Computed values

[r²SCAN+rVV10] IrPTe in Pbca, orthorhombic, phosphorus-site arsenic (AsP), 1 out of 8: substitution energy = 0.31 eV
[PET-MAD-S 1.6 (machine-learned potential)] ScZrInGa(110) in P4mm, tetragonal, 4.3 Å thick: surface energy = 1.30 J/m2
[GGA-PBEsol] Ba3HfTiMnO9 in P3m1, trigonal (remark: doubtful): mean electron mass = 0.74 m_e
[optB88-vdW] AgCu2SbTe4 in I-42m, tetragonal: density of states within about 0.4 eV of the Fermi level = 0.357 states/eV per atom
[r²SCAN] Pt3S4Te2(110) in C2/m, monoclinic, 11.3 Å thick: density of states within about 0.2 eV of the Fermi level = 0.349 states/eV per atom
[N12] ZnWO4 in P2/c, monoclinic, zinc-site scandium (ScZn), 1 out of 4 (remark: doubtful: it includes the strain energy of another functional's geometry): substitution energy = -3.64 eV
[SevenNet-0 (machine-learned potential)] Mg3RuZn8 in P3m1, trigonal, magnesium-site copper (CuMg) (next to 1 Mg, 3 Ru and 12 Zn), 1 out of 9: substitution energy = 0.71 eV
[PET-MAD-S 1.6 (machine-learned potential)] SrMg2Ag9 in C2/m, monoclinic, silver-site zinc (ZnAg) (site 1 of 3), 1 out of 27: substitution energy = -0.36 eV
[HSE] Ni7Sn in P-6m2, hexagonal: density of states within about 0.4 eV of the Fermi level = 0.322 states/eV per atom, spin polarisation near the Fermi level = -21.07 %, largest spin moment on one atom = 0.978 μB
[r²SCAN] ZrNi2In5(100) in I4/mmm, tetragonal, 4.3 Å thick: work function = 4.14 eV
[r²SCAN+rVV10] TaNbMoMn in P4mm, tetragonal, manganese-site iron (FeMn), 1 out of 8: substitution energy = 0.31 eV
[HSE] Cd3HgS2Te2(11-20) in P3m1, trigonal, 4.4 Å thick: calculated smallest direct gap = 2.922 eV
[GGA-PBEsol] EuRhSi3 in I4mm, tetragonal: density of states within about 0.4 eV of the Fermi level = 1.279 states/eV per atom, spin polarisation near the Fermi level = 76.05 %, largest spin moment on one atom = 6.608 μB
[r²SCAN] Ti4NiAg in P4/mmm, tetragonal: bulk modulus = 134 GPa
[AM05] Sc5TeSe5 in P-1, triclinic, neutral selenium-site vacancy (VSe) (site 1 of 3), supercell size: 33 atoms: density of states within about 0.4 eV of the Fermi level = 0.593 states/eV per atom
[HSE] Cr2Ru in Fd-3m, cubic, neutral chromium-on-ruthenium antisite (CrRu), supercell size: 24 atoms, chemical potential limit: Cr-rich (remark: doubtful: it includes the strain energy of another functional's geometry): defect formation energy = 4.70 eV